Task: estimate the HSE06 on r2SCAN geometries result for an O atom (bonded to 2 In and 2 Zn; 3.07 Å from the defect) at interstitial H (charge +1; as a hydroxyl; nearest metals Ga at 2.2 Å, Zn at 2.4 Å, Zn at 2.6 Å, Ga at 2.9 Å and In at 2.9 Å) in amorphous phase of In-Ga-Zn-O with 2:1:3 cation stoichiometry (remark: such values missed their lab check; a learned potential made the glass; the sign means little, as η is near 1).
Answer: C_Q(¹⁷O) -2.54 MHz

Q: What does HSE06 on r2SCAN geometries give for an O atom (bonded to 2 Ga and 1 Zn; 3.86 Å from the defect) at interstitial H (charge -1; as a hydroxyl; nearest metals Ga at 2.3 Å, Zn at 2.4 Å, Ga at 2.5 Å, Ga at 2.5 Å and Zn at 2.7 Å) in amorphous Ga-Zn-O with Ga:Zn = 2:1 (remark: such values missed their lab check; a learned potential made the glass; metals trap two of the electrons; includes a lasting rearrangement of the glass)?
A: The C_Q(¹⁷O) is 5.60 MHz.

Task: estimate the r²SCAN result for an O atom (bonded to 1 In and 3 Ga; to 1 In and 2 Ga without the defect; 2.97 Å from the defect) at interstitial H (charge -1; as a hydroxyl; nearest metals Ga at 2.3 Å, Ga at 2.5 Å, Ga at 2.6 Å, Ga at 2.7 Å and Ga at 2.9 Å) in amorphous In-Ga-O with In:Ga = 1:5 (remark: such values missed their lab check; a learned potential made the glass; metals trap two of the electrons, and in HSE06 such forms are almost never as stable as charge +1; includes a lasting rearrangement of the glass).
Answer: C_Q(¹⁷O) 3.85 MHz and EFG asymmetry parameter η 0.43

Q: What does LAK on r2SCAN geometries give for an O atom (bonded to 2 In and 1 Ga; 2.87 Å from the defect) at an O vacancy holding one H (charge +1; as H on metal; the missing O was bonded to 2 Ga and 1 Zn; nearest metals Ga at 1.8 Å, Zn at 1.9 Å, Ga at 2.8 Å, Ga at 3.2 Å and In at 3.5 Å) in amorphous phase of In-Ga-Zn-O with 10:1:1 cation stoichiometry (remark: such values missed their lab check; a learned potential made the glass)?
A: The C_Q(¹⁷O) is 4.48 MHz.

Task: estimate the HSE06 on r2SCAN geometries result for an O atom (bonded to 1 In and 2 Ga; 2.52 Å from the defect) at an O vacancy holding one H (charge -1; as H on metal; the missing O was bonded to 2 In and 1 Ga; nearest metals In at 1.9 Å, In at 1.9 Å, Ga at 1.9 Å, In at 3.3 Å and Ga at 3.5 Å) in amorphous In-Ga-O with In:Ga = 1:2 (remark: such values missed their lab check; a learned potential made the glass; metals trap two of the electrons, and in HSE06 such forms are almost never as stable as charge +1).
Answer: C_Q(¹⁷O) 6.23 MHz

Task: estimate the HSE06 on r2SCAN geometries result for an O atom (bonded to 2 In and 1 Ga at 1.85 to 2.12 Å) in amorphous In-Ga-Zn oxide (In:Ga:Zn = 1:2:1) (defect-free, quenched sample 7) (remark: such values missed their lab check; a learned potential made the glass).
Answer: C_Q(¹⁷O) 6.05 MHz

Task: estimate the r²SCAN result for an O atom (bonded to 2 Ga and 1 Zn; 3.31 Å from the defect) at an O vacancy (charge 0; the missing O was bonded to 3 Ga; nearest metals Ga at 1.5 Å, Ga at 1.5 Å, Ga at 2.4 Å, Ga at 2.9 Å and Ga at 3.3 Å) in amorphous Ga-Zn-O with Ga:Zn = 5:1 (remark: such values missed their lab check; a learned potential made the glass).
Answer: C_Q(¹⁷O) 4.69 MHz and EFG asymmetry parameter η 0.76

Q: What does LAK on r2SCAN geometries give for an O atom (bonded to 4 Zn; 2.71 Å from the defect) at interstitial H (charge -1; as H on metal; nearest metals Zn at 1.7 Å, Ga at 1.8 Å, Zn at 3.1 Å, Zn at 3.2 Å and Ga at 3.2 Å) in amorphous Ga-Zn-O with Ga:Zn = 1:1 (remark: such values missed their lab check; a learned potential made the glass; usually not the lowest form at this charge)?
A: The C_Q(¹⁷O) is 0.43 MHz.

Task: estimate the r²SCAN result for an O atom (bonded to 3 Ga; 3.11 Å from the defect) at an O vacancy (charge 0; the missing O was bonded to 3 Ga; nearest metals Ga at 1.5 Å, Ga at 1.6 Å, Ga at 2.6 Å, Ga at 3.5 Å and Zn at 3.5 Å) in amorphous In-Ga-Zn oxide (In:Ga:Zn = 1:4:1) (remark: such values missed their lab check; a learned potential made the glass; the sign means little, as η is near 1).
Answer: C_Q(¹⁷O) 3.82 MHz and EFG asymmetry parameter η 0.94

Task: estimate the r²SCAN result for an O atom (bonded to 2 In and 2 Zn; to 3 In without the defect; 3.12 Å from the defect) at an O vacancy (charge +2; the missing O was bonded to 2 In and 1 Zn; nearest metals In at 2.4 Å, Zn at 2.6 Å, In at 2.8 Å, In at 3.0 Å and In at 3.1 Å) in amorphous In-Zn-O with In:Zn = 2:1 (remark: such values missed their lab check; a learned potential made the glass).
Answer: C_Q(¹⁷O) 2.40 MHz and EFG asymmetry parameter η 0.43

Task: estimate the r²SCAN result for an O atom (bonded to 1 In and 2 Ga at 1.82 to 2.08 Å) in amorphous In-Ga-O with In:Ga = 2:1 (defect-free, quenched sample 7) (remark: such values missed their lab check; a learned potential made the glass).
Answer: C_Q(¹⁷O) 6.00 MHz and EFG asymmetry parameter η 0.38

Task: estimate the r²SCAN result for an O atom (bonded to 2 In and 2 Zn at 2.05 to 2.20 Å) in amorphous In-Zn-O with In:Zn = 1:2 (defect-free, quenched sample 3) (remark: such values missed their lab check; a learned potential made the glass).
Answer: C_Q(¹⁷O) 2.36 MHz and EFG asymmetry parameter η 0.61

Q: What does LAK on r2SCAN geometries give for an O atom (bonded to 2 In and 1 Zn; 2.28 Å from the defect) at an O vacancy holding one H (charge -1; as H on metal; the missing O was bonded to 2 In and 1 Ga; nearest metals In at 1.6 Å, Ga at 2.4 Å, In at 2.4 Å, Ga at 2.8 Å and Zn at 3.1 Å) in amorphous In-Ga-Zn oxide (In:Ga:Zn = 2:3:1) (remark: such values missed their lab check; a learned potential made the glass; metals trap two of the electrons, and in HSE06 such forms are almost never as stable as charge +1)?
A: The C_Q(¹⁷O) is 2.92 MHz.

Q: What does LAK on r2SCAN geometries give for an O atom (bonded to 3 Ga; to 4 Ga without the defect; 3.03 Å from the defect) at interstitial H (charge +1; as a hydroxyl; nearest metals Ga at 2.3 Å, Ga at 2.3 Å, Ga at 2.5 Å, Ga at 2.5 Å and Ga at 3.1 Å) in Ga₂O₃ in the amorphous state (remark: such values missed their lab check; a learned potential made the glass)?
A: The C_Q(¹⁷O) is -4.10 MHz.

Task: estimate the LAK on r2SCAN geometries result for an O atom (bonded to 1 Ga and 3 Zn; 3.78 Å from the defect) at an O vacancy holding one H (charge -1; as H on metal; the missing O was bonded to 1 Ga and 3 Zn; nearest metals Ga at 1.6 Å, Zn at 1.8 Å, Zn at 2.1 Å, Zn at 2.7 Å and Ga at 3.2 Å) in amorphous Ga-Zn oxide (Ga:Zn = 1:5) (remark: such values missed their lab check; a learned potential made the glass; metals trap two of the electrons, and in HSE06 such forms are almost never as stable as charge +1).
Answer: C_Q(¹⁷O) 1.14 MHz

Task: estimate the HSE06 on r2SCAN geometries result for an O atom (bonded to 1 Ga and 2 Zn at 1.80 to 1.95 Å) in amorphous In-Ga-Zn oxide (In:Ga:Zn = 3:2:1) (defect-free, quenched sample 6) (remark: such values missed their lab check; a learned potential made the glass; the sign means little, as η is near 1).
Answer: C_Q(¹⁷O) -4.35 MHz